First-principles data

r2SCAN meta-GGA predicts that Hf3P(101) surface (#82) has a surface formation energy of 2.10 J/m^2. r2SCAN meta-GGA predicts that AlBeCuSi2S7(01-11) surface (#144) (remark: may be polar) has a surface formation energy of 0.49 J/m^2. r2SCAN meta-GGA gives Nb2CaBaK2O8(01-12) surface (#164) a surface formation energy of 0.55 J/m^2. r2SCAN meta-GGA predicts that GaTa2Zr2B6(10-13) surface (#156) has a surface formation energy of 2.46 J/m^2. r2SCAN meta-GGA predicts that the (210) surface of Ru4Be3Si (P4/mmm) has a surface formation energy of 2.57 J/m^2. r2SCAN meta-GGA predicts that the (110) surface of Ca3MgHf2Zr2O12 (P42/n) has a surface formation energy of 1.36 J/m^2. r2SCAN meta-GGA gives Ir2ErCa(114) surface (#123) a surface formation energy of 1.48 J/m^2. r2SCAN meta-GGA gives SnInTe2(001) surface (#123) a surface formation energy of 0.22 J/m^2.